- MnPt5Sb (P4/mmm, No. 123): DFT-r2SCAN bare intraband plasma frequency ħω_p 4.96 eV, energy of the lowest plasmon mode 21.86 eV, plasmonic figure of merit −ε′/ε″ at 633 nm 0.16, solar absorptivity of the opaque material 36 %, luminous transmittance T_lum for a 10 nm thin film 14 %, bandwidth of hyperbolic dispersion 0.00 eV